Computed values

At the HSE06 on r2SCAN geometries level, an In atom (bonded to 5 O at 2.06 to 2.25 Å) in melt-quenched amorphous InGaZnO4 (quench rate 270 K/ps) (melt-quench model no. 5, without defects) (remark: such values missed their lab check, which had only other elements; a learned potential made the glass) shows a ¹¹⁵In quadrupolar coupling constant C_Q of 201 MHz. According to RPBE ΔSCF on r2SCAN+rVV10 geometries, a C atom (in CH3; bonded to 3 H, and to 3 Rh of the surface) of reacted AlMe2(OiPr) (split into C4H10AlO (on Rh) and CH3 (on Rh)) on bare Rh(111) (coverage 1.01 per nm²) (remark: its lab check passed, but had no case like this; other products may be lower) has an E_B(C 1s) (E_F = 0, calibrated to one experimental line) of 284.16 eV. At the transition-state theory with Eckart tunneling on PW6B95-D3(BJ)//ωB97X-D3(BJ) level, the gas-phase reaction WF6 + Si(OH)(OSiH3)3 → W(OSi(OSiH3)3)F5 + HF (second reactant: a molecular model of a lone silanol; surface modeled: silica) (remark: not checked against measurements) shows a log10 k at 100 °C (high-pressure limit, k in cm³ molecule⁻¹ s⁻¹) of -22.9, a log10 k at 200 °C (high-pressure limit, k in cm³ molecule⁻¹ s⁻¹) of -21.6, a log10 k at 300 °C (high-pressure limit, k in cm³ molecule⁻¹ s⁻¹) of -20.7 and a log10 k at 400 °C (high-pressure limit, k in cm³ molecule⁻¹ s⁻¹) of -20.0. According to r2SCAN+rVV10, magnesium- and silicon-codoped wurtzite AlN, with 8.33% and 8.33% of cation sites occupied, respectively ((0001) film, -2% epitaxial strain, one Al40Mg4Si4N48 SQS supercell) has an ECN of Al of 3.9, an average bond distance of Al to its bonded neighbors of 1.867 Å, an ECN of Mg of 4.0, an average bond distance of Mg to its bonded neighbors of 2.000 Å, an ECN of Si of 4.0 and an average bond distance of Si to its bonded neighbors of 1.765 Å. According to PBEsol on r2SCAN+rVV10 geometries, Mg_Zn at the 180° domain wall parallel to (11-20) in hexagonal wurtzite ZnO (armchair inversion domain boundary, defect charge state 0, one defect per 116 Å² of wall area, wall kept planar as it moves) (remark: not checked against measurements) has a domain-wall step barrier through the defect, easier direction of 0.960 eV, a barrier to the wall stepping through the defect in the less favourable direction of 0.960 eV, a highest overall energy barrier for domain-wall motion past the defect in the easier direction of 0.966 eV, an overall DW propagation barrier across the defect site (harder direction) of 0.966 eV and an E_b of the pristine domain wall (same wall area) of 0.956 eV. At the optB88-vdW//rev-vdW-DF2 level, the reaction Ru(acac)2(CO)2(g) + 2 O3(g) → Ru(s) + 12 CO(g) + 7 H2(g) (acac: acetylacetonate) (remark: this method missed its lab check, putting depositions too far uphill) shows an electronic energy of reaction of 0.76 eV, a ΔG at 200 °C with each gas at 1 bar of -12.33 eV, a ΔG at 300 °C with each gas at 1 bar of -14.63 eV and a ΔG at 400 °C with each gas at 1 bar of -16.92 eV. According to B2GP-PLYP-D3(BJ)//ωB97X-D3(BJ), the gas-phase dissociative ionization e⁻ + SiF3(SMe) → SiF2(SMe)⁺ + F + 2 e⁻ (remark: not checked against measurements) has a thermodynamic threshold energy at 0 K of 14.29 eV. According to r2SCAN, Y_Si in quartz (SiO2) in P3221 (most stable geometry for each charge state) (remark: not checked against measurements) has a lowest principal elastic dipole moment at charge -1 and E_F = E_v (positive sign: defect expands the lattice) of 0.5 eV, a second-largest principal value of the elastic dipole tensor P_ij at q = -1 with the Fermi level at the valence band edge (positive sign for expansion) of 6.6 eV and a largest eigenvalue of the defect force-dipole tensor at charge -1, with the Fermi level at the valence band edge (positive when the defect expands the lattice) of 14.5 eV. According to PBEsol, the band of the twist of SiH2 bonded to two Si (one mode per cell) at the reacting site before the step Cl* + H* → HCl(g) (with one atom from each of two neighbouring top atoms that aren't dimerised (SiH-Cl and SiH-H); each site atom also has an outer H) on Si(001)-(2×1) slab with the remaining surface sites passivated by hydrogen (A_cell = 2.4 nm²) has a harmonic frequency of 577 cm⁻¹. At the r2SCAN + a Boltzmann size-effect model level, In3Ni2 in P-3m1 ((10-10) surface orientation, [-12-10] transport direction, no grain boundaries, purely diffuse surface scattering) (remark: not checked against measurements; its bulk resistivity comes from a calculation that missed its lab check) shows a resistivity at 295 K for a film thickness of 5 nm of 20.2 micro-ohm cm, a resistivity at 295 K for a film thickness of 10 nm of 13.7 micro-ohm cm and a resistivity at 295 K for a film thickness of 20 nm of 10.1 micro-ohm cm. According to transition-state theory on RPBE//r2SCAN+rVV10, the reaction H2O(g) → OH* + H* (dissociative adsorption) at neighbouring atoms of two dimers in one row (bare Ge and bare Ge) on clean Ge(001)-2×1 (2.56 nm² cell) (remark: r2SCAN+rVV10 missed its lab check on barriers) has a decadic logarithm of the rate per available site in 1/s, from the gas phase over the barrier, at 1 Torr and 300 °C of -3.4, a decadic logarithm of the rate per available site in 1/s, from the gas phase over the barrier, at 1 Torr and 400 °C of -2.6 and a decadic logarithm of the rate per available site in 1/s, from the gas phase over the barrier, at 1 Torr and 500 °C of -2.0. At the LDA level, tetragonal (P42/nmc) ZrO2 with La on 6.25% of the cation sites, Ga on 6.25% of the cation sites and compensating vacancies on 3.12% of the O sites (stress-free, one quasi-random Zr28La2Ga2O62 cell) (remark: the same calculation in r2SCAN+rVV10 missed its lab check; the tetragonal cell is distorted, and is tetragonal only on average) shows a mean static relative permittivity at constant strain of 29.8, a minimum principal static dielectric constant (clamped, constant strain) of 26.1, an intermediate principal static dielectric constant (strain-clamped) of 28.4 and a maximum principal value of the clamped static dielectric tensor (constant strain) of 35.0.